Computed values

With DFT-r2SCAN, we obtain for Ru at the bcc Mo Σ13 (431)[-111] symmetric tilt boundary (Mo-site substitution, d = 2.9 Å from the GB plane, GB area per solute 1.01 nm²) (remark: this method missed its lab check) an E<sub>seg</sub> relative to a substitutional site in bulk Mo (negative if bound) of -0.20 eV.